Na5Mn2C2O14P2 (P-1, no. 2); r2SCAN+U; energy of formation: -2.22 eV per atom
W2Gd2O9 (P21/c, no. 14); r2SCAN+U; energy of formation: -2.94 eV per atom [observed: formation enthalpy = -3795 kJ/mol (298 K)]
Ta4K2O11 (R-3c, no. 167); DFT-r2SCAN; energy of formation: -3.02 eV per atom
AgGaO2 (silver gallium oxide) (I-42d, no. 122); DFT-r2SCAN; energy of formation: -1.33 eV per atom
Ir3Ni7 (C2/m, no. 12); DFT-r2SCAN; energy of formation: 0.04 eV per atom
TcGa7Cu8O16 (P1, no. 1); DFT-r2SCAN; energy of formation: -1.24 eV per atom
AlOF (aluminium oxyfluoride) (Pnma, no. 62); DFT-HSE06; energy of formation: -3.33 eV per atom
Sc5GeS5 (C2/m, no. 12); DFT-r2SCAN; energy of formation: -1.98 eV per atom
Al2AuZr (P4/mmm, no. 123); DFT-r2SCAN; energy of formation: -0.60 eV per atom
IrMgY (Pnma, no. 62); DFT-r2SCAN; energy of formation: -0.72 eV per atom
HfPdTe2 (Pmna, no. 53); r2SCAN+rVV10; energy of formation: -0.77 eV per atom
Zr2RhGe2 (C2/m); DFT-r2SCAN; energy of formation: -0.92 eV per atom
Cd3Mg2Se5 (I-4m2, no. 119); DFT-HSE06; energy of formation: -1.02 eV per atom
Mo3ScZnO8 (Cc, no. 9); r2SCAN+U; energy of formation: -2.28 eV per atom
SrRhBi2 (P4/nmm); r2SCAN+rVV10; energy of formation: -0.58 eV per atom
Ti2TaAlC2 (P63/mmc); DFT-r2SCAN; energy of formation: -0.84 eV per atom
In3Sc10Te3 (P-62m, no. 189); r2SCAN+rVV10; energy of formation: -0.76 eV per atom
lyonsite-type Mo3Zn2Li2O12; r2SCAN+U; energy of formation: -2.03 eV per atom
In2Ga3As3S3 (Pmm2); DFT-HSE06; energy of formation: -0.54 eV per atom
NbHf5C5 (C2/m, no. 12); DFT-r2SCAN; energy of formation: -0.92 eV per atom
Ga3Ir4Th2 (Cmce, no. 64); DFT-r2SCAN; energy of formation: -0.88 eV per atom
V7RuBa24O40 (Imm2, no. 44); DFT-r2SCAN; energy of formation: -2.87 eV per atom
Ti4BaO6 (P4/mmm, no. 123); r2SCAN+U; energy of formation: -2.93 eV per atom
Sc6Mg2O (Fm-3m); DFT-r2SCAN; energy of formation: -0.69 eV per atom
Sc5Sb4Te (I4/m, no. 87); r2SCAN+rVV10; energy of formation: -1.20 eV per atom
Ti12Sn3O32C (C2, no. 5); r2SCANh; energy of formation: -2.85 eV per atom
Al40Sc23SbO96 (C222, no. 21); DFT-r2SCAN; energy of formation: -3.44 eV per atom
β-LiAsSe2; r2SCAN+rVV10; energy of formation: -0.64 eV per atom
Mo12GeSi3 (Pmmm, no. 47); DFT-r2SCAN; energy of formation: -0.29 eV per atom
HfCs2O3 (Cmc21, no. 36); DFT-r2SCAN; energy of formation: -2.62 eV per atom
Bi2PtCa (P4/nmm, no. 129); r2SCAN+rVV10; energy of formation: -0.60 eV per atom
Nb3Te2 (I4/mmm, no. 139); r2SCAN+D4; energy of formation: -0.42 eV per atom